Simulation summary

We ran PBEsol on Ge_Sn (next to 1 Pt and 1 Sn) in Sr3PtSn3 [P-1, triclinic] (1 of 12 replaced) and found that its DOS within ~0.4 eV of EF is 0.450 states/eV per atom.

We ran HISS on a neutral As vacancy in La6Sb3As2Te [C2/m] (36-atom cell) and found that its DOS within ~0.4 eV of EF is 0.279 states/eV per atom.

We ran r2SCAN on MnFe7Pt3Ni3 [P4mm, tetragonal] and found that its DOS within ~0.4 eV of EF is 0.662 states/eV per atom, its spin polarization P close to the Fermi level is -53.19 % and its maximum site-projected spin moment is 3.558 μ_B.

When Mg_Ag in SrScAg2 [P4/mmm, tetragonal] (1 of 16 replaced) is calculated with r²SCAN+SOC, the DOS within ~0.4 eV of EF is 0.777 states/eV per atom.

We ran LDA on Ta_Zr in ordered Hf0.5Zr0.5N [P-6m2, hexagonal] (1 of 9 replaced) and found that its DOS within ~0.4 eV of EF is 0.264 states/eV per atom.

We ran r2SCAN on a neutral Cu vacancy in TiRhCuAl [F-43m] (32-atom cell) and found that its DOS within ~0.4 eV of EF is 0.688 states/eV per atom.

When TiMoCo6 [P4/mmm] is calculated with PBEsol, the DOS within ~0.4 eV of EF is 1.062 states/eV per atom.

We ran mBEEF on Cu_Ga in Ti2GaC MAX phase (x_Cu = 12.5%) and found that its DOS within ~0.4 eV of EF is 0.457 states/eV per atom.

When Ti_Si (q = 0) in Ti4SiN2 [Cmcm, orthorhombic] (42-site supercell) is calculated with BEEF-vdW, the DOS within ~0.4 eV of EF is 0.578 states/eV per atom.

When Va_Pd (q = 0) in HfPd3 [Pm-3m, cubic] (32-site supercell) is calculated with MS-PBEl (remark: doubtful), the DOS within ~0.4 eV of EF is 0.370 states/eV per atom.

When Va_Ge (q = 0) in YIrGe [Pnma, orthorhombic] (24-site supercell) is calculated with HSE06, the DOS within ~0.4 eV of EF is 0.352 states/eV per atom.

We ran r2SCAN on Sn_Bi in CaCuBi [P6_3mc, hexagonal] (1 of 8 replaced) (remark: doubtful: it relaxed to a cell whose proportions differ from the given one's by over 8%) and found that its DOS within ~0.4 eV of EF is 0.186 states/eV per atom.

When ordered Ca2Co2Si0.5Ge0.5N [C2/m, monoclinic] is calculated with mBEEF, the DOS within ~0.4 eV of EF is 0.492 states/eV per atom.

When C_i (q = 0) in VCrPd6 [P4/mmm, tetragonal] (32-site supercell) is calculated with HSEsol, the DOS within ~0.4 eV of EF is 0.499 states/eV per atom, the spin polarization P close to the Fermi level is 30.16 %, the total spin moment per cell is 19.64 μ_B and the maximum site-projected spin moment is 3.551 μ_B.

When Va_Se (q = 0) (site 6 of 9) in HfPt4Se9Te [P3m1, trigonal] (45-site supercell) is calculated with rVV10, the DOS within ~0.4 eV of EF is 0.315 states/eV per atom.

We ran LDA on Ir2CoPtGe4Si4 [P2/m] and found that its DOS within ~0.4 eV of EF is 0.316 states/eV per atom.

We ran r2SCAN on Va_La (q = 0) in Ca4La [R-3m, rhombohedral] (35-site supercell) and found that its DOS within ~0.4 eV of EF is 1.204 states/eV per atom.

When Sr2IrIn2 [C2/m] is calculated with HSE12s, the DOS within ~0.4 eV of EF is 0.537 states/eV per atom.

When Sc2CoNiGa10 [P4/mmm, tetragonal] is calculated with HISS, the DOS within ~0.4 eV of EF is 0.247 states/eV per atom.

When Nb3Se4 [P63/m] is calculated with r²SCAN+SOC, the DOS within ~0.4 eV of EF is 0.406 states/eV per atom.

We ran SOGGA on Va_Ga (q = 0) (4-fold site) in Sr2Cu4Ga3Sn [P-4m2, tetragonal] (30-site supercell) and found that its DOS within ~0.4 eV of EF is 0.476 states/eV per atom.

We ran r²SCAN+D3(BJ) on S substituting for Br in VBr2I [Cmcm] (1 in 16) (remark: doubtful: the cells may differ in a second way, such as a distortion that only some of them made, so their differences needn't come from the stated change) and found that its DOS within ~0.4 eV of EF is 0.333 states/eV per atom and its spin polarization P close to the Fermi level is 98.56 %.

When Zr2Ti2PdAu [I-4m2, tetragonal] is calculated with r²SCAN+SOC, the DOS within ~0.4 eV of EF is 0.695 states/eV per atom and the Zr4PdAu–Ti4PdAu mixing energy (P4/mmm endmembers as reference) is 39.86 meV atom⁻¹.

We ran HSEsol on Sb_Si (site 1 of 2) in MoSi7C8 [I-4m2, tetragonal] (1 of 14 replaced) and found that its DOS within ~0.4 eV of EF is 0.133 states/eV per atom, its spin polarization P close to the Fermi level is 10.27 %, its total spin moment per cell is 4.263 μ_B and its maximum site-projected spin moment is 1.159 μ_B.